First-principles data

Q: What does transition-state theory on r²SCAN+rVV10 (no better than guessing on published processes) give for the initial uptake of tricarbonyl(trimethylenemethane)ruthenium after the inhibitor thiophene (100 Pa; a full layer wherever it stays) on bare TiN(100) versus amorphous Si3N4 with 4.3 NH2 and 4.3 NH per nm² (precursor at 10 Pa) (remark: this method missed its lab check on sticking probabilities; first steps on ideal surfaces, not a film's selectivity; one patch of a glass that a learned potential made; the limits are for a further step that takes 1 s or no time; the slab has a lower form; this approach missed its lab check on selectivity)?
A: The lower limit of log10 of the uptake rate on TiN(100) over that on Si3N4 (150 °C) is 9.4, the lower limit of log10 of the uptake rate on TiN(100) over that on Si3N4 (250 °C) is 5.3, the lower limit of log10 of the uptake rate on TiN(100) over that on Si3N4 (350 °C) is -7.1, the upper limit of log10 of the uptake rate on TiN(100) over that on Si3N4 (150 °C) is 13.4, the upper limit of log10 of the uptake rate on TiN(100) over that on Si3N4 (250 °C) is 13.8 and the upper limit of log10 of the uptake rate on TiN(100) over that on Si3N4 (350 °C) is -3.0.